Simulation summary

At the RPBE level, the Pt overlayer on Ru(0001) at a temperature of 90 °C shows a lowest exchange energy with the second layer of 0.93 eV.
At the RPBE level, Pt3Sn on the Ru(0001) substrate at a temperature of 170 °C and a pressure of 10000 Pa shows a lowest exchange energy with the second layer of 1.20 eV, a barrier of O + H of 0.48 eV and a barrier of OH + H of 0.41 eV.
At the DFT code (PBE) level, Os(0001) at +2% strain, 25 °C, 100 Pa shows a lowest exchange energy with the second layer of 0.00 eV and a barrier of OH + H of 0.86 eV.
According to VASP (RPBE), +1.5%-strained Au3Pd/Pd/Pt(111) at 400 °C and 10000 Pa has a lowest exchange energy with the second layer of 0.27 eV, a barrier of O + H of 0.80 eV, a barrier of OH + H of 0.41 eV and a log10 of the cleaning time in seconds of -1.22.